Simulation summary

According to PBEsol line-up and work functions (HSE06 valence edge cancels), the Ag contact to InP(110) with 2 monolayers of interfacial MgS has a Fermi-level pinning factor S of 0.43.

At the PBEsol line-up and work functions (HSE06 valence edge cancels) level, Pt on 2-plane ZnS on GaP(110) shows a Fermi-level pinning factor S of 0.23.